DFT results

Formula	Space group	Theory	Remark	Result
Sm5DyN6	C2/m, No. 12	r2SCAN	-	energy above the convex hull 6 meV atom⁻¹
PtAu2F6	P21/c, No. 14	r2SCAN + SOC	The undoped crystal's own electrons and holes change the coefficient by 10 μV/K or more up to 10¹⁹ per cm³ at 600 K and up to 10²⁰ at 900 K, and the second set's often at heavier doping and lower temperature too. Those values hang on the gap, and on giving electrons and holes the same relaxation time. r2SCAN usually makes a gap too narrow. HSE06 gives these bands a gap of 1.52 eV	Seebeck coefficient S (undoped, DOS scattering, 300 K) -27 μV/K